1. HfNb4N5 (space group I4/m), (100) surface, 14.1 Å film: r2SCAN WF 3.13 eV
2. rhombohedral CoCuSn₄ (space group R3̄m), (112̄0) surface plane, 4.4 Å thick: PBEsol WF 4.36 eV
3. filled β-Mn-type Mo₃Pd₂N, (001) surface plane, 6.8 Å thick: PBEsol WF 4.49 eV
4. CaMgAuIn (space group C2/m), (110) surface, 8.2 Å film: LDA WF 4.00 eV
5. tetragonal Y₄AgIn (space group P4/mmm), (110) surface plane, 5.0 Å thick: HISS WF 3.11 eV
6. Y4ZnGa3 (space group Imm2), (100) surface, 6.0 Å film: r2SCAN WF 3.17 eV
7. rhombohedral Pb₄SnSeTe₄ (space group R3̄m), (112̄0) surface plane, 6.7 Å thick: r2SCAN+rVV10 WF 4.25 eV
8. monoclinic Ag₃Sn₄ (space group C2/m), (001) surface plane, 5.5 Å thick: HSE06 WF 4.31 eV
9. tetragonal CaY₂O₂ (space group I4/mmm), (100) surface plane, 5.8 Å thick: r2SCAN+D3(BJ) WF 2.48 eV
10. rhombohedral Mg₄PdZn₂ (space group R3̄m), (0001) surface plane, 14.4 Å thick: HSE06 WF 3.38 eV
11. BaCa2Sn (space group Cmcm), (001) surface, 18.0 Å film: rev-vdW-DF2 WF 2.61 eV
12. rhombohedral YAu₄Zn₃ (space group R3̄m), (101̄0) surface plane, 5.1 Å thick: HSE06 WF 4.10 eV